Computed values

formula; space group; system; experimental value; functional; remark; result
ScGa3O6; R3, rhombohedral; neutral Sc on the Ga site (site 3 of 3), 40-atom cell, from the pure elements; -; GGA-PBEsol; doubtful: it includes the strain energy of another functional's geometry; ΔE_f -4.41 eV
wurtzite InP (10-10) surface; P63mc, hexagonal; 10.7 Å film; InP (F-43m): electron affinity 4.37 eV (approximate value); HSE06@PBE; -; E_vac − E_CBM 3.70 eV
ordered Hf0.8Zr0.2C (110) surface; C2/m, monoclinic; 6.2 Å film; -; GGA-PBE; -; workfunction 3.58 eV
HfVO4 (001) surface; P21, monoclinic; 5.0 Å film; -; vdW-DF-cx; -; net magnetic moment μ 0.17 μB/atom
Bi8O8Te3Se; C2/m, monoclinic; -; -; SevenNet-l3i5 (machine-learned potential); -; average volume per atom 20.4 Å^3/atom
ZnSn3O4; I4mm, tetragonal; 2D slab, 2 layers; -; PBE+D3(BJ); doubtful; ionization energy 5.07 eV
rutile GeO2; -; neutral interstitial H atom, 24-atom cell; -; GGA-PBEsol; -; max. displacement of host atoms 0.260 Å
covellite CuS; P63/mmc, hexagonal; -; -; BLYP; -; electronic DOS in a window of about ±0.4 eV centered on the Fermi energy 0.371 states/eV per atom